Computed values

LiBaBiI3Cl3 (No. 1) / DFT-PBEsol / crystal density 4.563 g/cm^3 / ⟨d_NN⟩ 2.745 angstrom / lattice parameter a 7.004 angstrom / lattice parameter b 7.013 angstrom / lattice parameter c 7.030 angstrom / average nearest-neighbor distance around Cl (CN = 3) 2.752 angstrom
Sn4BiTe5 (No. 166), neutral Sn vacancy (V_Sn) (site 1 of 2), periodic cell with 30 atoms / vdW-DF-cx / density of states N(E) averaged over approximately E_F ± 0.4 eV 0.293 states/eV per atom